{"compound": "FrAu2CuS2", "space_group": "C2/m", "method": "r2SCAN+D3(BJ)", "hole mass (harmonic mean over directions) [m_e]": 0.549}
{"compound": "CsZnInCl6", "space_group": "P312", "method": "PET-OMAD-S (machine-learned potential)", "volume [Å³ per atom]": 31}
{"compound": "ScAgZnAl", "space_group": "F-43m", "system": "+3% biaxial strain in (001), no Poisson relaxation", "method": "HSE06", "calculated band gap [eV]": 0.0}
{"compound": "Mg2Cd3Se5", "space_group": "I-4m2", "system": "+1% (001) biaxial strain", "method": "PBEsol+D3", "volume [Å³ per atom]": 27}